1. KInTe2 [I4/mcm, No. 140]: r2SCAN with independent particles and HSE06's gap, at long wavelengths long-wavelength birefringence in the independent-particle approximation 0.291, independent-particle refractive index in the long-wavelength limit 2.63
2. HfMo6S8 [P1]: an independent-particle absorption spectrum (r2SCAN, shifted to HSE06's gap) long-wavelength birefringence in the independent-particle approximation 0.229, polarization-dependent absorption edge shift 0.07 eV, independent-particle refractive index in the long-wavelength limit 3.97, electronic contribution to the relative permittivity at the independent-particle level 15.79, maximum theoretical power conversion efficiency (PCE) of a solar absorber layer 100 nm thick 25.5 %, calculated absorption onset relative to the band gap 0.18 eV
3. RbInBr2 [Pnma, No. 62]: r2SCAN with independent particles and HSE06's gap, at long wavelengths long-wavelength birefringence in the independent-particle approximation 0.931, independent-particle refractive index in the long-wavelength limit 2.27
4. Ba3Ti3O6(BO3)2 [P-62m, No. 189]: r2SCAN+rVV10 with independent particles and HSE06's gap, at long wavelengths long-wavelength birefringence in the independent-particle approximation 0.129, independent-particle refractive index in the long-wavelength limit 2.05
5. YCu2O4 [C2/c, No. 15]: r2SCAN+U with independent particles and r2SCAN+U's gap, at long wavelengths long-wavelength birefringence in the independent-particle approximation 0.819, independent-particle refractive index in the long-wavelength limit 2.80
6. bixbyite Ti2O3: r2SCAN+U with independent particles and r2SCAN+U's gap, at long wavelengths long-wavelength birefringence in the independent-particle approximation 0.000, independent-particle refractive index in the long-wavelength limit 2.49
7. Ba2ZrO3(TeO3) [Cm, No. 8]: r2SCAN with independent particles and HSE06's gap, at long wavelengths long-wavelength birefringence in the independent-particle approximation 0.060, independent-particle refractive index in the long-wavelength limit 2.13
8. ordered Pb2Hf0.5Ti0.5O4 [P-4b2, No. 117]: r2SCAN with independent particles and HSE06's gap, at long wavelengths long-wavelength birefringence in the independent-particle approximation 0.031, independent-particle refractive index in the long-wavelength limit 2.26
9. Mg2BeP2 [P3m1, No. 156]: r2SCAN with independent particles and G0W0's gap, at long wavelengths long-wavelength birefringence in the independent-particle approximation 0.195, independent-particle refractive index in the long-wavelength limit 2.77
10. FeMoO3 [R-3, No. 148]: r2SCAN+U with independent particles and r2SCAN+U's gap, at long wavelengths long-wavelength birefringence in the independent-particle approximation 0.140, independent-particle refractive index in the long-wavelength limit 2.63
11. LuCuO3 [Pnma, No. 62]: r2SCAN+U with independent particles and r2SCAN+U's gap, at long wavelengths long-wavelength birefringence in the independent-particle approximation 0.191, independent-particle refractive index in the long-wavelength limit 3.33
12. YCuO3 [Pnma]: r2SCAN+U+rVV10 with independent particles and r2SCAN+U+rVV10's gap, at long wavelengths long-wavelength birefringence in the independent-particle approximation 0.438, independent-particle refractive index in the long-wavelength limit 3.09